Q: What does PBE+D3 give for Zn4As2S (P4/mmm) (remark: doubtful)?
A: The density of states within about 0.2 eV of the Fermi energy is 0.295 states/eV per atom.

Q: What does GGA-PBEsol give for AgAl (P4/mmm, #123)?
A: The density of states within about 0.2 eV of the Fermi energy is 0.372 states/eV per atom and the average v_F is 9.142 10⁵ m/s.

Task: estimate the WC result for CoNi3 (P4/mmm, #123).
Answer: density of states within about 0.2 eV of the Fermi energy 1.512 states/eV per atom, average v_F 1.903 10⁵ m/s, DOS spin polarization near E_F -79.63 % and maximum local spin moment 1.846 Bohr magnetons
In the lab, CoNi3 (Fm-3m) shows an ordered moment of 1.9 μB (for Co, neutron diffraction).

Task: estimate the DFT-LDA result for PtCoSi2 (Pmc21) (+2.4% uniaxial strain along [100], other dimensions held).
Answer: density of states within about 0.2 eV of the Fermi energy 0.211 states/eV per atom, elastic strain energy 5.762 meV atom⁻¹ and uniaxial normal stress (compression negative) 6.131 GPa

Task: estimate the PBE+D3(BJ) result for bcc antimony.
Answer: density of states within about 0.2 eV of the Fermi energy 0.595 states/eV per atom, average v_F 14.78 10⁵ m/s and total-energy difference E − E_R-3m 170.2 meV atom⁻¹

Task: estimate the GGA-PBE result for AuCuSn8 (C222, #21) (-1% uniaxial strain parallel to [010]).
Answer: density of states within about 0.2 eV of the Fermi energy 0.435 states/eV per atom

Task: estimate the rev-vdW-DF2 result for AlAuSeTe (P4/nmm, #129) (-1.5% equibiaxial strain in (001)).
Answer: density of states within about 0.2 eV of the Fermi energy 0.228 states/eV per atom, elastic strain energy 5.226 meV atom⁻¹ and mean in-plane stress (negative in compression) -2.383 GPa

Task: estimate the GGA-PBEsol result for Co2TaTi (P4/mmm, #123).
Answer: density of states within about 0.2 eV of the Fermi energy 0.862 states/eV per atom and average v_F 2.672 10⁵ m/s

Task: estimate the r2SCAN meta-GGA result for TaRuIrCo (Pmmm).
Answer: density of states within about 0.2 eV of the Fermi energy 0.774 states/eV per atom and average v_F 4.106 10⁵ m/s

Q: What does MS2 give for NiAs-type chromium monotelluride (P63/mmc, #194)?
A: The density of states within about 0.2 eV of the Fermi energy is 0.597 states/eV per atom, the DOS spin polarization near E_F is 40.88 % and the maximum local spin moment is 3.532 Bohr magnetons.
Experimentally, it has an ordered moment of 2.45 μB (NiAs type, for Cr).

Q: What does r2SCAN meta-GGA give for Ge3Pd3PtSi (Pm, #6) (cell parameters taken from PtNi3SiGe3)?
A: The density of states within about 0.2 eV of the Fermi energy is 0.207 states/eV per atom.

Task: estimate the GGA-PBE result for ordered Ta0.5Nb0.5SeTe (P-6m2, #187).
Answer: density of states within about 0.2 eV of the Fermi energy 1.024 states/eV per atom

Q: What does LAK give for Ge2PbSi (R3m, #160) (+2.4% uniaxial strain parallel to [0001])?
A: The density of states within about 0.2 eV of the Fermi energy is 0.137 states/eV per atom.

Q: What does GGA-PBEsol give for Br6OsTl2 (Fm-3m, #225) (cell parameters taken from K2OsBr6)?
A: The density of states within about 0.2 eV of the Fermi energy is 0.508 states/eV per atom, the DOS spin polarization near E_F is -94.76 % and the maximum local spin moment is 1.119 Bohr magnetons.

Task: estimate the DFT-LDA result for CuGeO2 (P4/nmm, #129).
Answer: density of states within about 0.2 eV of the Fermi energy 0.287 states/eV per atom

Task: estimate the GFN1-xTB (tight binding) result for CGe3Si4 (Amm2, #38) (-0.8% uniaxial strain parallel to [010]).
Answer: density of states within about 0.2 eV of the Fermi energy 0.159 states/eV per atom, elastic strain energy 0.514 meV atom⁻¹ and uniaxial normal stress (compression negative) -1.022 GPa